Relaxed structures from a DFT study of interstitial O near the interface of amorphous HfO2 on amorphous InGaZn4O7

They can include metastable forms and reference structures, such as a clean host or a free molecule. Learned potentials proposed many of the starting structures, and made any amorphous part.

A periodic cell (Ga11Hf40In11O158Zn44, charge +2), relaxed in r2SCAN:
264
Lattice="11 0 0 0 11 0 0 0 26.5684" pbc="T T T"
O 1.224 0.35 0.096
O 4.365 8.62 0.205
O 10.947 7.095 0.52
O 2.953 6.478 0.73
O 6.776 8.956 0.929
O 9.737 9.449 0.873
In 1.499 2.417 0.984
Zn 7.338 7.09 1.11
O 6.204 5.512 1.313
Zn 5.897 1.792 1.42
O 1.291 4.41 1.508
O 5.172 10.976 1.523
Zn 2.942 8.3 1.621
Zn 0.236 10.454 1.597
In 8.024 10.514 1.553
Zn 4.467 5.969 2.014
O 10.873 1.491 2.109
O 1.932 9.79 2.118
Zn 10.143 7.807 2.163
Zn 3.403 0.025 2.321
O 7.806 1.44 2.293
O 2.674 1.81 2.597
O 5.397 3.246 2.564
Zn 5.605 9.111 2.57
O 8.925 4.094 2.71
Zn 6.956 4.332 2.707
Ga 9.312 2.325 2.821
O 8.408 7.213 2.784
O 4.366 7.731 2.965
Zn 1.487 5.155 3.249
O 3.47 5.386 3.636
O 0.127 6.512 3.622
O 7.122 9.962 3.571
Zn 0.995 1.839 3.808
In 3.772 3.209 3.805
O 10.301 9.194 3.866
In 9.059 5.692 4.145
O 4.125 10.508 4.108
Zn 5.897 0.239 4.419
O 1.736 3.528 4.475
Zn 8.259 8.717 4.505
O 9.969 1.861 4.567
O 7.1 4.866 4.628
O 2.252 8.301 4.634
Ga 3.662 6.984 4.684
Ga 0.446 7.967 4.731
Zn 10.184 10.927 4.774
O 5.094 2.047 5.038
O 1.314 0.268 5.126
Ga 2.785 9.995 5.185
Zn 6.433 3.339 5.513
O 8.298 7.187 5.665
O 5.087 7.344 5.789
O 10.08 4.961 5.875
Zn 1.079 4.692 5.956
Zn 6.566 6.117 6.13
O 8.918 10.338 6.113
Zn 9.604 3.069 6.153
O 2.433 6.077 6.274
O 6.065 10.84 6.411
O 0.115 7.929 6.54
Ga 1.217 1.349 6.665
Zn 4.717 1.283 6.777
O 7.812 2.41 6.758
Zn 5.4 8.983 6.759
O 0.501 2.999 6.947
O 5.374 4.478 6.882
O 3.339 9.48 6.912
Ga 7.749 0.489 6.957
In 9.496 6.583 7.332
O 2.891 1.128 7.405
Zn 10.274 9.551 7.39
Zn 3.749 5.295 7.508
Zn 2.025 7.673 7.533
O 0.08 0.332 7.701
O 7.637 5.538 7.96
In 6.606 3.654 8.436
O 6.382 8.353 8.37
O 5.252 2.015 8.516
Ga 2.688 10.46 8.468
Zn 0.665 3.89 8.743
O 10.706 5.572 8.733
O 7.744 0.276 8.767
O 3.506 6.914 8.848
O 9.437 8.383 8.755
O 1.443 9.112 8.799
O 2.628 4.152 8.889
Zn 3.338 2.362 9.201
Ga 0.239 0.936 9.444
Zn 4.652 8.368 9.453
Zn 5.774 0.537 9.622
In 6.741 6.475 9.603
O 4.21 10.259 9.606
O 2.048 0.785 9.82
O 10.671 2.607 9.813
In 7.746 9.35 9.802
O 5.354 4.906 10.021
In 10.973 8.95 10.322
Zn 8.285 1.368 10.43
O 7.374 3.129 10.414
In 3.294 5.527 10.445
O 10.123 10.881 10.398
Ga 10.288 5.932 10.461
O 8.434 6.14 10.869
O 6.046 8.007 10.872
O 4.07 2.11 11.05
O 0.562 7.11 11.07
O 6.919 10.986 11.096
Zn 5.579 3.368 11.36
O 8.954 8.872 11.508
In 3.316 10.998 11.508
Zn 8.415 4.291 11.632
O 10.411 4.566 11.719
Zn 10.754 2.643 11.769
O 1.586 9.797 11.916
O 2.278 4.604 12.059
O 3.708 6.893 12.114
Zn 2.063 7.957 12.185
Zn 9.416 10.637 12.25
O 9.078 1.607 12.296
Zn 2.734 2.687 12.381
Zn 8.283 7.396 12.539
Ga 5.161 7.963 12.574
O 4.71 9.768 12.592
Zn 6.398 10.793 12.937
O 1.012 1.828 12.951
Zn 0.555 5.463 13.059
O 5.13 4.026 13.154
O 6.533 7.043 13.426
O 3.661 0.935 13.46
O 8.161 4.119 13.551
Zn 3.482 5.154 13.578
Zn 1.041 10.873 13.672
O 6.518 1.631 13.763
O 1.366 7.13 13.783
Ga 8.253 2.286 13.855
O 9.531 6.671 13.865
O 10.202 9.987 13.89
Zn 6.464 5.102 13.966
Zn 10.716 8.131 14.318
O 7.15 9.598 14.282
O 2.939 3.21 14.363
O 10.917 4.272 14.614
Zn 4.068 10.265 14.568
Hf 4.795 2.263 14.669
O 4.494 8.244 14.716
O 2.172 9.735 14.861
Hf 1.113 2.694 14.955
O 9.304 1.543 15.174
Hf 9.259 5.258 15.31
O 3.1 5.773 15.397
Hf 2.556 7.728 15.419
Hf 8.729 10.337 15.369
Hf 6.504 7.86 15.525
O 0.954 0.858 15.581
O 7.244 5.907 15.604
O 4.737 0.69 15.982
O 5.087 3.78 16.016
O 0.618 7.991 16.15
O 8.458 8.355 16.108
O 8.165 3.766 16.205
O 7.499 0.488 16.509
O 10.204 10.026 16.669
O 1.817 3.328 16.774
Hf 1.283 10.285 16.855
O 5.344 6.587 16.996
O 5.854 9.115 17.004
Hf 3.363 4.66 17.085
O 9.789 6.023 17.094
Hf 8.697 2.082 17.198
O 2.88 8.807 17.176
Hf 6.577 4.74 17.35
Hf 10.087 8.019 17.479
Hf 5.817 0.08 17.635
O 10.216 3.523 18.045
O 1.917 0.719 18.056
Hf 4.435 7.943 18.177
O 10.133 1.051 18.284
O 7.211 2.888 18.306
O 2.919 6.253 18.263
Hf 0.89 2.335 18.477
O 4.856 4.296 18.468
O 7.657 5.855 18.723
O 0.322 9.385 18.653
O 8.722 8.667 18.916
O 7.475 0.306 18.967
O 4.722 9.893 18.968
O 5.076 1.513 19.187
O 2.277 3.832 19.188
Hf 9.542 5.13 19.154
O 0.198 6.809 19.253
Hf 9.329 10.611 19.527
O 5.578 7.404 19.822
Hf 1.802 5.703 20.037
Hf 4.147 3.272 20.054
Hf 7.164 2.002 20.266
Hf 7.604 7.663 20.254
O 8.598 3.648 20.354
Hf 1.067 8.828 20.389
Hf 4.328 0.008 20.53
O 0.592 2.044 20.486
O 2.727 7.602 20.55
O 2.362 10.371 20.479
O 10.909 4.687 20.719
O 8.937 1.128 20.823
O 8.909 6.387 20.939
O 10.829 10.38 21.044
O 3.282 1.715 21.113
O 5.858 3.424 21.088
O 3.556 5.062 21.131
O 8.281 9.515 21.272
O 6.138 0.524 21.413
Hf 9.962 2.748 21.533
Hf 4.628 7.406 21.649
Hf 1.548 0.755 21.775
O 4.656 9.461 21.886
O 10.879 7.995 22.013
O 6.649 7.968 22.143
O 1.367 5.986 22.283
Hf 10.203 5.906 22.42
O 7.829 2.543 22.671
O 5.657 5.879 22.661
Hf 6.55 10.03 22.681
Hf 9.795 9.814 22.781
O 10.855 1.253 22.93
Hf 6.494 4.066 22.931
O 1.691 9.687 22.851
O 1.809 3.387 23.055
Hf 3.042 4.839 23.128
O 10.275 3.971 23.164
O 3.476 7.184 23.342
O 8.207 5.462 23.455
Hf 1.439 7.739 23.453
O 2.473 0.978 23.64
O 4.598 3.505 23.638
O 8.253 10.879 23.561
O 8.749 8.257 23.774
Hf 7.032 7.079 24.094
O 5.702 0.654 24.209
Hf 0.505 2.645 24.436
O 10.903 6.694 24.436
O 5.988 8.897 24.497
O 10.861 9.464 24.549
Hf 7.695 1.491 24.628
Hf 4.027 1.872 24.797
Zn 9.044 4.192 24.847
Hf 1.849 10.439 24.827
O 7.095 3.569 24.968
O 2.468 5.612 24.955
O 9.445 2.251 25.078
O 2.185 8.454 25.232
O 5.544 6.137 25.28
Hf 3.844 7.177 25.521
O 0.354 0.778 25.56
Hf 9.829 8.058 25.613
O 2.257 2.708 25.669
O 10.905 4.184 25.719
O 3.67 10.99 25.678
O 8.15 6.976 25.899
Hf 5.526 10.168 26.077
O 7.263 0.373 26.301
Zn 5.862 4.418 26.263
O 5.075 2.621 26.373
Hf 1.089 5.593 26.467

A periodic cell (Ga11Hf40In11O158Zn44, charge +1, net moment 1 μB), relaxed in HSE06:
264
Lattice="11 0 0 0 11 0 0 0 26.5684" pbc="T T T"
O 4.356 8.612 0.218
O 10.96 7.094 0.536
O 2.94 6.474 0.678
O 9.726 9.458 0.849
In 1.45 2.461 0.874
O 6.778 8.855 0.898
Zn 7.397 7.01 1.085
Zn 0.178 10.749 1.06
O 6.183 5.497 1.3
Zn 5.954 1.731 1.41
O 1.275 4.431 1.465
Zn 2.835 8.332 1.534
O 1.868 9.947 1.519
O 5.179 10.934 1.515
In 7.974 10.41 1.564
O 10.874 1.513 2.048
Zn 4.438 5.986 1.974
Zn 3.339 0.034 2.19
Zn 10.196 7.867 2.189
O 7.825 1.342 2.268
O 2.63 1.829 2.478
O 5.344 3.202 2.453
Zn 5.55 9.053 2.493
O 8.873 4.044 2.692
Zn 6.892 4.297 2.698
Ga 9.298 2.288 2.767
O 8.459 7.178 2.762
O 4.231 7.749 2.907
Zn 1.488 5.122 3.217
O 3.472 5.364 3.609
O 7.051 9.879 3.555
Zn 0.994 1.802 3.738
In 3.755 3.17 3.719
O 0.128 6.458 3.656
O 10.264 9.122 3.913
O 3.989 10.547 4.03
In 9.042 5.64 4.117
Zn 5.797 0.164 4.386
O 1.74 3.488 4.436
Zn 8.232 8.62 4.427
O 9.957 1.83 4.507
O 7.072 4.841 4.6
Ga 3.612 6.983 4.638
O 2.189 8.311 4.584
Zn 10.151 10.893 4.737
Ga 0.405 7.902 4.777
O 5.055 2.052 5
O 1.275 0.262 5.106
Ga 2.736 9.987 5.18
Zn 6.394 3.334 5.522
O 8.288 7.138 5.657
O 5.054 7.352 5.716
Zn 1.06 4.649 5.91
O 10.053 4.922 5.854
Zn 9.584 3.023 6.103
Zn 6.529 6.111 6.081
O 8.903 10.371 6.118
O 2.404 6.062 6.247
O 6.02 10.827 6.375
O 0.09 7.895 6.579
Ga 1.197 1.318 6.655
Zn 4.687 1.298 6.747
O 7.785 2.391 6.74
Zn 5.366 8.956 6.756
Ga 7.697 0.479 6.944
O 0.482 2.966 6.928
O 5.367 4.484 6.894
O 3.295 9.461 6.892
In 9.467 6.536 7.322
O 2.87 1.096 7.387
Zn 10.202 9.537 7.376
Zn 3.718 5.282 7.497
Zn 2.002 7.649 7.553
O 0.111 0.279 7.716
O 7.635 5.509 7.991
In 6.579 3.651 8.44
O 6.349 8.33 8.365
O 5.245 2.009 8.492
Ga 2.671 10.441 8.473
Zn 0.648 3.874 8.725
O 10.68 5.556 8.739
O 7.702 0.246 8.753
O 9.396 8.368 8.754
O 1.457 9.079 8.84
O 2.617 4.138 8.895
O 3.49 6.884 8.851
Zn 3.331 2.344 9.205
Ga 0.252 0.91 9.449
Zn 4.637 8.343 9.466
Zn 5.748 0.518 9.602
In 6.748 6.454 9.61
O 4.196 10.238 9.6
O 2.056 0.767 9.82
O 10.7 2.58 9.82
In 7.711 9.334 9.803
O 5.351 4.899 10.028
In 10.934 8.93 10.292
Zn 8.252 1.352 10.438
O 7.364 3.122 10.411
O 10.125 10.862 10.392
In 3.302 5.505 10.451
Ga 10.274 5.918 10.467
O 8.427 6.118 10.885
O 6.062 7.98 10.858
O 4.069 2.091 11.043
O 0.513 7.123 11.083
O 6.905 10.977 11.09
Zn 5.565 3.351 11.366
O 8.928 8.863 11.493
In 3.332 10.987 11.531
Zn 8.418 4.271 11.646
O 10.416 4.559 11.725
Zn 10.763 2.631 11.775
O 1.6 9.82 11.941
O 2.296 4.609 12.075
O 3.701 6.917 12.068
Zn 2.049 7.967 12.176
Zn 9.415 10.619 12.237
O 9.077 1.605 12.296
Zn 2.746 2.682 12.405
Zn 8.29 7.387 12.554
Ga 5.162 7.955 12.555
O 4.705 9.739 12.587
Zn 6.362 10.791 12.938
O 1.018 1.851 12.985
Zn 0.537 5.474 13.083
O 5.139 4.021 13.166
O 6.522 7.044 13.433
O 3.722 0.95 13.457
O 8.173 4.115 13.574
Zn 3.482 5.133 13.603
Zn 1.04 10.879 13.694
O 6.538 1.624 13.78
O 1.376 7.148 13.791
Ga 8.264 2.285 13.86
O 9.537 6.678 13.901
O 10.191 9.993 13.885
Zn 6.479 5.096 13.989
Zn 10.732 8.144 14.343
O 7.153 9.607 14.293
O 2.951 3.216 14.419
Zn 4.058 10.274 14.611
Hf 4.804 2.246 14.671
O 10.921 4.295 14.658
O 4.492 8.234 14.753
O 2.163 9.748 14.912
Hf 1.125 2.712 14.984
O 9.289 1.55 15.193
Hf 9.272 5.284 15.372
O 3.101 5.783 15.415
Hf 2.555 7.74 15.439
Hf 8.726 10.354 15.371
Hf 6.482 7.868 15.53
O 0.965 0.885 15.611
O 7.258 5.921 15.624
O 4.758 0.714 16.028
O 5.111 3.793 16.021
O 8.455 8.377 16.124
O 0.621 7.974 16.183
O 8.19 3.79 16.257
O 7.516 0.488 16.546
O 10.23 10.035 16.627
O 1.807 3.342 16.82
Hf 1.288 10.311 16.877
O 5.364 6.589 17.023
O 5.855 9.12 17.018
Hf 3.381 4.64 17.072
Hf 8.713 2.082 17.233
O 9.802 6.062 17.17
O 2.874 8.798 17.213
Hf 6.575 4.739 17.37
Hf 10.058 8.085 17.463
Hf 5.837 0.081 17.659
O 1.92 0.732 18.093
O 10.225 3.525 18.084
Hf 4.442 7.945 18.196
O 10.141 1.063 18.314
O 2.955 6.223 18.269
O 7.25 2.9 18.355
Hf 0.898 2.34 18.527
O 4.858 4.261 18.474
O 0.264 9.456 18.684
O 7.644 5.831 18.76
O 8.718 8.715 18.93
O 7.508 0.323 19.002
O 4.729 9.897 18.975
O 5.088 1.506 19.219
O 2.302 3.804 19.242
Hf 9.499 5.094 19.187
O 0.356 6.937 19.4
Hf 9.372 10.636 19.575
O 5.636 7.451 19.83
Hf 1.886 5.714 20.048
Hf 4.17 3.246 20.073
Hf 7.186 1.987 20.314
Hf 7.648 7.708 20.282
O 8.603 3.671 20.448
Hf 1.046 8.77 20.374
O 2.812 7.634 20.519
O 2.38 10.32 20.54
Hf 4.34 10.991 20.548
O 0.608 2.022 20.55
O 10.936 4.686 20.717
O 8.973 1.139 20.871
O 9.028 6.454 20.854
O 5.887 3.435 21.093
O 3.612 5.072 21.124
O 10.866 10.37 21.111
O 3.306 1.675 21.177
O 8.334 9.538 21.329
O 6.158 0.507 21.412
Hf 9.985 2.74 21.596
Hf 4.669 7.465 21.638
Hf 1.567 0.695 21.81
O 4.696 9.483 21.916
O 10.906 8.039 22.108
O 6.696 7.979 22.155
Hf 10.298 5.916 22.341
O 1.438 6.045 22.259
O 7.811 2.514 22.711
O 5.614 5.9 22.68
Hf 6.594 10.062 22.725
Hf 6.634 4.13 22.886
Hf 9.787 9.919 22.879
O 10.894 1.284 23.001
O 1.71 9.767 23.009
O 1.959 3.5 23.09
Hf 3.238 4.931 23.136
O 10.329 3.968 23.22
O 8.268 5.603 23.267
O 3.513 7.246 23.335
Hf 1.48 7.761 23.494
O 8.232 10.992 23.602
O 4.747 3.534 23.666
O 2.368 1.091 23.762
O 8.703 8.402 23.895
Hf 7.052 7.096 24.099
O 5.714 0.588 24.155
Hf 0.767 2.633 24.399
O 10.917 6.723 24.461
O 5.931 8.847 24.497
O 10.821 9.614 24.693
Hf 7.462 1.566 24.753
Hf 4.076 1.921 24.8
O 7.378 3.742 24.909
Zn 9.193 4.557 24.859
O 2.466 5.714 24.891
Hf 1.848 10.482 24.976
O 9.565 1.947 25.088
O 5.562 6.138 25.271
O 2.182 8.469 25.277
Hf 3.883 7.206 25.502
Hf 9.828 8.091 25.647
O 3.678 0.057 25.714
O 2.535 2.907 25.709
O 10.991 4.089 25.704
O 8.255 6.8 25.854
O 0.823 0.915 26.03
O 5.535 2.435 26.141
Hf 5.514 10.124 26.092
Zn 6.04 4.413 26.218
O 7.274 0.183 26.256
O 9.045 2.154 26.269
Hf 1.115 5.623 26.432

A periodic cell (Ga11Hf40In11O158Zn44, charge +1, net moment 1 μB), relaxed in HSE06:
264
Lattice="11 0 0 0 11 0 0 0 26.5684" pbc="T T T"
O 4.356 8.613 0.219
O 10.959 7.096 0.536
O 2.939 6.475 0.678
O 9.725 9.459 0.85
In 1.448 2.463 0.874
O 6.775 8.857 0.902
Zn 7.395 7.013 1.087
Zn 0.177 10.751 1.06
O 6.182 5.499 1.301
Zn 5.953 1.733 1.411
O 1.274 4.433 1.465
Zn 2.835 8.333 1.534
O 1.867 9.948 1.517
O 5.178 10.936 1.515
In 7.973 10.411 1.565
O 10.874 1.515 2.047
Zn 4.437 5.988 1.975
Zn 3.338 0.035 2.189
Zn 10.196 7.868 2.19
O 7.825 1.344 2.267
O 2.629 1.831 2.478
O 5.344 3.204 2.455
Zn 5.548 9.056 2.498
O 8.872 4.046 2.693
Zn 6.892 4.298 2.699
Ga 9.298 2.29 2.767
O 8.458 7.18 2.764
O 4.229 7.75 2.908
Zn 1.487 5.124 3.217
O 3.471 5.365 3.61
O 7.05 9.882 3.558
Zn 0.994 1.803 3.738
In 3.754 3.172 3.719
O 0.127 6.46 3.656
O 10.264 9.123 3.914
O 3.989 10.547 4.029
In 9.041 5.642 4.117
Zn 5.796 0.167 4.388
O 1.739 3.489 4.436
Zn 8.231 8.622 4.428
O 9.956 1.831 4.507
O 7.072 4.842 4.601
Ga 3.611 6.984 4.639
O 2.189 8.313 4.585
Zn 10.15 10.895 4.738
Ga 0.405 7.904 4.777
O 5.053 2.054 5.001
O 1.275 0.263 5.106
Ga 2.736 9.988 5.179
Zn 6.393 3.336 5.523
O 8.287 7.139 5.658
O 5.054 7.354 5.717
Zn 1.06 4.65 5.91
O 10.053 4.923 5.854
Zn 9.583 3.024 6.103
Zn 6.528 6.113 6.081
O 8.902 10.372 6.119
O 2.404 6.063 6.248
O 6.019 10.829 6.377
O 0.089 7.896 6.579
Ga 1.196 1.319 6.656
Zn 4.686 1.299 6.748
O 7.784 2.393 6.741
Zn 5.366 8.957 6.757
Ga 7.697 0.481 6.945
O 0.481 2.967 6.928
O 5.367 4.486 6.895
O 3.295 9.463 6.892
In 9.467 6.537 7.322
O 2.869 1.098 7.389
Zn 10.202 9.538 7.377
Zn 3.718 5.283 7.498
Zn 2.001 7.65 7.554
O 0.11 0.281 7.717
O 7.636 5.51 7.992
In 6.58 3.652 8.44
O 6.349 8.331 8.366
O 5.245 2.01 8.493
Ga 2.67 10.443 8.474
Zn 0.648 3.875 8.725
O 10.68 5.557 8.739
O 7.701 0.247 8.754
O 9.396 8.369 8.755
O 1.456 9.081 8.841
O 2.616 4.139 8.896
O 3.489 6.885 8.853
Zn 3.33 2.346 9.206
Ga 0.252 0.911 9.449
Zn 4.637 8.344 9.467
Zn 5.748 0.52 9.604
In 6.747 6.455 9.61
O 4.196 10.239 9.601
O 2.056 0.768 9.821
O 10.7 2.582 9.821
In 7.711 9.335 9.803
O 5.351 4.9 10.029
In 10.934 8.931 10.294
Zn 8.252 1.353 10.439
O 7.364 3.123 10.411
O 10.124 10.864 10.392
In 3.301 5.506 10.452
Ga 10.274 5.919 10.467
O 8.427 6.119 10.886
O 6.062 7.981 10.859
O 4.07 2.092 11.044
O 0.513 7.124 11.083
O 6.905 10.978 11.091
Zn 5.565 3.352 11.366
O 8.928 8.864 11.493
In 3.332 10.988 11.531
Zn 8.418 4.272 11.647
O 10.416 4.56 11.725
Zn 10.763 2.632 11.775
O 1.6 9.82 11.941
O 2.295 4.61 12.075
O 3.701 6.917 12.069
Zn 2.049 7.968 12.177
Zn 9.415 10.62 12.238
O 9.078 1.606 12.296
Zn 2.747 2.683 12.405
Zn 8.29 7.388 12.554
Ga 5.162 7.955 12.556
O 4.704 9.74 12.587
Zn 6.362 10.792 12.939
O 1.018 1.851 12.985
Zn 0.537 5.475 13.083
O 5.139 4.022 13.166
O 6.522 7.044 13.434
O 3.722 0.951 13.457
O 8.173 4.116 13.575
Zn 3.482 5.134 13.603
Zn 1.04 10.879 13.694
O 6.538 1.625 13.781
O 1.376 7.148 13.792
Ga 8.264 2.285 13.861
O 9.537 6.678 13.902
O 10.191 9.994 13.885
Zn 6.479 5.096 13.99
Zn 10.732 8.145 14.343
O 7.153 9.608 14.294
O 2.951 3.216 14.42
Zn 4.058 10.275 14.611
Hf 4.804 2.247 14.672
O 10.921 4.295 14.658
O 4.492 8.234 14.753
O 2.163 9.749 14.912
Hf 1.125 2.712 14.984
O 9.29 1.551 15.194
Hf 9.272 5.284 15.372
O 3.101 5.784 15.415
Hf 2.556 7.74 15.439
Hf 8.726 10.354 15.372
Hf 6.483 7.869 15.531
O 0.965 0.885 15.61
O 7.258 5.921 15.624
O 4.758 0.715 16.028
O 5.112 3.795 16.021
O 8.455 8.378 16.125
O 0.621 7.974 16.183
O 8.189 3.79 16.257
O 7.516 0.489 16.545
O 10.23 10.035 16.627
O 1.807 3.342 16.82
Hf 1.288 10.312 16.877
O 5.365 6.59 17.024
O 5.855 9.121 17.018
Hf 3.381 4.64 17.072
Hf 8.712 2.082 17.234
O 9.802 6.062 17.169
O 2.874 8.799 17.213
Hf 6.575 4.739 17.371
Hf 10.058 8.086 17.464
Hf 5.838 0.082 17.659
O 1.921 0.733 18.093
O 10.225 3.525 18.084
Hf 4.442 7.946 18.197
O 10.142 1.063 18.313
O 2.955 6.224 18.268
O 7.25 2.901 18.356
Hf 0.898 2.34 18.526
O 4.858 4.262 18.474
O 0.264 9.456 18.684
O 7.645 5.833 18.76
O 8.719 8.716 18.93
O 7.509 0.326 19.001
O 4.729 9.897 18.975
O 5.088 1.507 19.218
O 2.302 3.805 19.241
Hf 9.5 5.095 19.187
O 0.355 6.938 19.398
Hf 9.372 10.636 19.575
O 5.636 7.451 19.829
Hf 1.886 5.714 20.048
Hf 4.17 3.247 20.073
Hf 7.187 1.989 20.315
Hf 7.649 7.709 20.283
O 8.604 3.672 20.448
Hf 1.047 8.771 20.374
O 0.609 2.023 20.55
O 2.813 7.634 20.518
O 2.381 10.321 20.54
Hf 4.341 10.991 20.548
O 10.937 4.687 20.717
O 8.974 1.139 20.871
O 9.028 6.454 20.855
O 5.887 3.436 21.093
O 3.612 5.072 21.124
O 10.866 10.371 21.111
O 3.306 1.675 21.177
O 8.335 9.539 21.328
O 6.159 0.507 21.412
Hf 9.987 2.741 21.595
Hf 4.669 7.465 21.638
Hf 1.567 0.695 21.811
O 4.696 9.484 21.916
O 10.906 8.04 22.108
O 6.696 7.98 22.155
Hf 10.298 5.917 22.343
O 1.438 6.046 22.259
O 7.809 2.514 22.71
O 5.614 5.9 22.679
Hf 6.594 10.062 22.725
Hf 6.634 4.131 22.887
Hf 9.787 9.92 22.879
O 10.895 1.285 23.001
O 1.71 9.768 23.009
O 1.96 3.5 23.09
Hf 3.239 4.932 23.136
O 10.33 3.968 23.22
O 8.269 5.602 23.27
O 3.513 7.247 23.335
Hf 1.481 7.762 23.495
O 8.232 10.993 23.601
O 4.747 3.535 23.666
O 2.369 1.091 23.762
O 8.704 8.403 23.893
Hf 7.053 7.097 24.099
O 5.714 0.588 24.155
Hf 0.769 2.633 24.398
O 10.917 6.724 24.461
O 5.93 8.847 24.497
O 10.821 9.616 24.693
Hf 7.461 1.566 24.753
Hf 4.076 1.921 24.8
O 7.376 3.742 24.909
Zn 9.194 4.548 24.858
O 2.466 5.714 24.891
Hf 1.848 10.482 24.977
O 9.563 1.949 25.086
O 5.561 6.138 25.27
O 2.181 8.47 25.278
Hf 3.883 7.207 25.502
Hf 9.827 8.093 25.647
O 3.679 0.058 25.714
O 2.536 2.907 25.709
O 10.993 4.088 25.705
O 8.251 6.808 25.855
O 0.823 0.916 26.029
O 5.536 2.434 26.141
Hf 5.514 10.125 26.093
Zn 6.04 4.414 26.219
O 7.275 0.181 26.255
O 9.044 2.157 26.267
Hf 1.114 5.625 26.432
